Calculated properties

L10 MnNi / DFT (r2SCAN) / electronic density of states near the Fermi level (within about 0.4 eV): 0.666 states/eV per atom / frequency of the highest optical mode at Γ in the computed cell: 273.1 cm⁻¹ / largest single-site spin moment (m_max): 3.740 μ_B
PtS3SeTi (No. 156) / optB88-vdW / electronic density of states near the Fermi level (within about 0.2 eV): 0.698 states/eV per atom / near-EF spin polarization: 32.87 % / largest single-site spin moment (m_max): 0.253 μ_B
silicon disulfide (No. 154), at 3 GPa / DFT (LDA) / static dielectric constant κ: 10.2
Ge2LaPdSi (No. 107), +2% biaxial strain in the (100) plane / DFT (PBEsol) (remark: doubtful) / strain energy: 5.689 meV/atom
Ag2CdPbS2Se2 (No. 42) / r²SCAN+D3(BJ) / computed band gap: 0.00 eV
CuLaSeTe (No. 166) / hybrid DFT (HSE06) / computed direct band gap: 1.551 eV
tetracobalt nitride (No. 221), +3% biaxial strain in the (111) plane, other dimensions held / DFT (PBEsol) (remark: without LO-TO splitting) / highest Γ-point phonon frequency: 585 cm⁻¹
Au2BaGa2 (No. 139), +1.5% uniaxial strain along [001] / DFT (r2SCAN) / mean transverse strain ε_trans: -0.516 %
AsGaOZn (No. 29) / DFT (PBEsol) / formation energy from the elements: -0.78 eV/atom
LaAu5 (P4/mmm) / vdW-DF / volume per atom: 22.0 A^3/atom
CdMn2O6Zr (No. 146) / evGW@r²SCAN / computed band gap: 2.77 eV
ordered Sr0.5Ca0.5NiAgSi2 (No. 21) / AM05 / electronic density of states near the Fermi level (within about 0.4 eV): 0.530 states/eV per atom / energy relative to the composition-weighted average of CaNiAgSi2 and SrNiAgSi2 in their I-4m2 forms: 3.859 meV/atom